DFT results

Formula  Theory  Zr-Cl distance (centre to ligand) [Å]  Zr-I distance (centre to ligand) [Å]  Intrinsic atomic orbital charge on the central Zr [e]  Bader charge on the central Zr [e]
gaseous ZrCl3I  PBE0-D3(BJ)  2.313  2.686  1.16  2.28